compound, symmetry, system, functional, theoretical VBM–CBM gap [eV]
NaLiCdO2, C2/m, +2.25% biaxial strain in the (001) plane, GW (G0W0 from r²SCAN), 2.57
intermetallic HfTiNbSn, P4mm, -, GGA-PBEsol, 0.00
AuSnSb, F-43m, -, HISS+SOC, 0.00
intermetallic LaTi₂CoIr, Cmcm, -, HSE, 0.00